Simulation summary

Task: estimate the DFT (PBEsol) result for Lu<sub>Sc</sub> in rhombohedral Al<sub>3</sub>ScO<sub>6</sub> (R3, rhombohedral) (sublattice concentration 1/4).
Answer: calculated widest gap near the Fermi level 4.982 eV and calculated gap between filled and empty levels 4.982 eV

Q: What does DFT (PBE) give for fluorite-type nickel disilicide?
A: The bulk modulus is 141 GPa.

Task: estimate the PET-OMat-S+D3(BJ) (machine-learned potential) result for a sheet of In2SeS (P3m1) (4 layers).
Answer: cleavage energy 0.34 J/m2

Task: estimate the DFT (PBE) result for F<sub>O</sub> (site 1 of 3) in monoclinic ordered Ge<sub>0.25</sub>Si<sub>0.75</sub>O<sub>2</sub> (C2/m, monoclinic) (with 4.17% fluorine).
Answer: lattice constant a 8.646 Å, lattice constant b 5.537 Å, lattice constant c 4.344 Å, mean distance from the doped site to its 3 nearest neighbours 1.979 Å and change in volume per atom 2.573 %

Q: What does DFT-LDA give for neutral V<sub>Sc</sub> (site 2 of 2) in monoclinic AlInSc<sub>2</sub>N<sub>4</sub> (Cm, monoclinic) (32-atom simulation cell) (remark: doubtful: the moment doesn't fit the electron count, so bands are partly filled on this k-mesh)?
A: The net spin moment of the cell is 1.809 μB and the largest spin moment on one atom is 0.384 μB.

Task: estimate the DFT (PBEsol) result for the (001) surface of AgFeAs (P4/nmm) (12.2 Å film) (remark: doubtful).
Answer: density of states within about 0.2 eV of the Fermi level 0.515 states/eV per atom

Q: What does RPBE give for Ti2TaNbRu4 (P4/mmm)?
A: The density of states within about 0.4 eV of the Fermi level is 0.828 states/eV per atom.

Q: What does DFT (r2SCAN) give for rhombohedral Nb<sub>2</sub>LiNaO<sub>6</sub> (R3, rhombohedral)?
A: The lattice constant a is 5.338 Å and the lattice constant c is 13.87 Å.

Task: estimate the DFT (PBEsol) result for hexagonal FeMnSb (P-62m, hexagonal).
Answer: net moment 1.50 μB/atom

Task: estimate the DFT (r2SCAN) result for the tetragonal ordered Sc<sub>0.5</sub>In<sub>0.5</sub>N (110) surface (P4/mmm, tetragonal) (t<sub>film</sub> = 4.6 Å).
Answer: electron affinity 3.61 eV

Task: estimate the WC result for neutral V<sub>C</sub> (site 1 of 6) in trigonal PbSi<sub>5</sub>C<sub>6</sub> (P3m1, trigonal) (36-atom simulation cell, with respect to the elemental phases) (remark: doubtful: it includes the strain energy of another functional's geometry).
Answer: defect formation energy -2.23 eV

Task: estimate the DFT (PBEsol) result for neutral V<sub>Si</sub> in beta-silicon nitride (28-atom simulation cell) (remark: doubtful: the moment doesn't fit the electron count, so bands are partly filled on this k-mesh).
Answer: net spin moment of the cell 3.473 μB and largest spin moment on one atom 0.653 μB